{"formula": "RuSi", "sg": "Pm-3m", "case": "W diffusing by the vacancy mechanism, substituting for Ru, as a complex with a vacant Ru site", "xc": "PBEsol on r2SCAN geometries", "remark": "the same calculation in r2SCAN missed its lab check; may not be converged with the cell's size", "activation energy of diffusion at a fixed vacancy concentration [eV]": 3.75}
{"formula": "amorphous indium zinc oxide with an atomic In:Zn ratio of 1:1", "case": "O atom (of a hydroxyl; neighbours In at 2.19 Å (which has 6 O), In at 2.22 Å (6 O); H at 0.974 Å; 0.97 Å from the defect) at interstitial H (charge -1; as a hydroxyl; nearest metals Zn at 2.6 Å, Zn at 2.6 Å, In at 2.7 Å, In at 2.7 Å and Zn at 3.0 Å)", "xc": "HSE06 ΔSCF on r2SCAN geometries", "remark": "a learned potential made the glass; it may ionize in a larger cell; metals trap two of the electrons, and in HSE06 such forms are almost never as stable as charge +1; includes a lasting rearrangement of the glass; without the cell's charged background, about 0.2 eV higher per unit of positive charge", "O 1s chemical shift in binding energy, referenced to the average of all O sites in the defect-free film [eV]": 0.83}
{"formula": "reaction Ta(NH3)Cp2* → TaCp2* + NH3* on N-terminated ε-TaN(10-11)", "xc": "harmonic transition-state theory on rev-vdW-DF2", "remark": "this method missed its lab check on barriers", "200 °C forward rate constant, log10(k/s⁻¹)": 6.2, "300 °C forward rate constant, log10(k/s⁻¹)": 7.6, "400 °C forward rate constant, log10(k/s⁻¹)": 8.7, "log10 of the reverse rate coefficient in s⁻¹ per surface site at 300 °C, for unit coverages of the reacting species": -2.2}
{"formula": "wurtzite GaN", "sg": "P63mc", "case": "O on N's site next to interstitial H, net spin 1 μB at charge +1 and 0 μB at charge 0, in a metastable form at charge 0", "xc": "HISS + one-dimensional multiphonon theory with HSE06 coupling", "remark": "one charge is never the lowest (negative U); the pair isn't bound at some charges; near or past the s-wave limit, so it only shows fast capture; such values missed their lab check badly, and real capture can be far faster", "direct MPE electron capture cross section at 300 K (initial charge +1) [cm²]": 1.3e-12}
{"formula": "hydroxylated α-cristobalite SiO2(101) (single silanols, 4.9 OH/nm²)", "case": "C atom (in a molecule with no bond to the surface; bonded to O and Ru; one of 2 alike) of intact adsorbed RuCpEt(CO)2, adsorbed at an areal density of 0.61/nm²", "xc": "PBEsol ΔSCF on r2SCAN+rVV10 geometries", "remark": "not checked against measurements", "core-level C 1s binding-energy shift (relative to C bonded to O and Ru in gaseous RuCpEt(CO)2) [eV]": 0.24}
{"formula": "rutile GeO2", "sg": "P42/mnm", "case": "Al on Ge's site next to N on O's site, charge +1, spin 1/2, about C1 symmetry, nucleus: Al with 5 O at 1.76 to 1.97 Å and 1 N at 1.89 Å, part of the defect, 1.89 Å from the atom with the most spin", "xc": "PBEsol on HSE06 geometries", "remark": "this charge is never the stable one; the isotropic part lacks core polarization", "²⁷Al Fermi contact coupling A_iso [MHz]": -11.5, "b(²⁷Al) = (A_∥ − A_iso)/2 [MHz]": 1.79}
{"formula": "amorphous gallium zinc oxide with an atomic Ga:Zn ratio of 2:1", "case": "H atom (neighbours Ga at 1.68 Å (which has 3 O), Ga at 1.75 Å (4 O); nearest O at 2.67 and 2.71 Å) at an O vacancy holding two H (charge +2; as one H on metal and a hydroxyl; the missing O was bonded to 2 Ga and 1 Zn; nearest metals Ga at 1.8 Å, Ga at 1.9 Å, Zn at 3.2 Å, Ga at 3.4 Å and Ga at 3.5 Å)", "xc": "LAK on r2SCAN geometries", "remark": "such values missed their lab check, which had only other elements; a learned potential made the glass", "²H C_Q [MHz]": 0.088, "η_Q": 0.10}
{"formula": "Al3Ni2", "sg": "P-3m1", "case": "Sn diffusing by the vacancy mechanism, substituting for Al, as a complex with a vacant Al site", "xc": "PBEsol on r2SCAN geometries", "remark": "the same calculation in r2SCAN missed its lab check; an upper bound", "activation energy of diffusion at a fixed vacancy concentration [eV]": 0.51}
{"formula": "ZrHfO4", "sg": "Pc", "case": "Al-Al pair (Al(Hf)–Al(Zr)), polar orthorhombic phase, Hf and Zr in alternate (001) planes, charge -1, spin 1/2, about C1 symmetry, nucleus: O with 2 Zr at 2.00 to 2.10 Å and 1 Hf at 2.03 Å, 2.83 Å from the atom with the most spin", "xc": "DD-PBE0 on HSE06 geometries", "remark": "this charge is never the stable one; the sign means little, as η is near 1", "nuclear quadrupole coupling constant of ¹⁷O [MHz]": -1.12}
{"formula": "bare RuAl(110) surface", "case": "surface Al atom (bonded to 6 Ru and 4 Al, and to 2 C of the adsorbate; 0.2 Å below the adsorbate-free surface's top heavy atom) beside intact adsorbed (benzene)(1,3-cyclohexadiene)ruthenium, adsorbed at an areal density of 1.00/nm²", "xc": "r2SCAN ΔSCF on r2SCAN+rVV10 geometries", "remark": "its lab check passed, but had no case like this; partly dissociated, with a bond stretched by over 18%; its calibration, in a metal, may not carry over; at best metastable, as a reacted form is lower", "Al 2p3/2 binding energy (referenced to the Fermi level, calibrated to one measured line) [eV]": 72.05}
{"formula": "reaction MoCp(CO)2(NO)* + O* → MoCp(CO)(NO)* + CO2* on Mo(110) precovered with 11.4 O per nm²", "case": "surface cell area 1.75 nm²", "xc": "RPBE//rev-vdW-DF2", "remark": "the layer has a lower arrangement that the search missed; the layer rearranges into a higher form than its reference, and a lower one may exist; the clean surface's cell may differ in width; the clean surface's value is doubtful", "transition-state destabilization relative to the clean surface, both energies referenced to the gas (positive = less stable) [eV]": 3.46}
{"formula": "amorphous ZrSiO4", "case": "reaction Si-O + NH3 → Si-NH2 + H-O of one molecule with one Si-O bond, at one 1.64 Å bond picked as typical, with the attacked Si bonded to 4 O, and the leaving O to 1 Si and 2 Zr at angles of 113° and 132° to the bond", "xc": "r2SCAN+rVV10", "remark": "barely checked against measurements; a learned potential made the glass; other bonds change too; probably about 0.2 eV too low, to judge by coupled cluster on molecules; the search is unsure in glasses with a metal; includes the molecule's move from another atom, where it may react more easily", "E_TS − E(lowest state of the molecule beside the bond) [eV]": 3.23}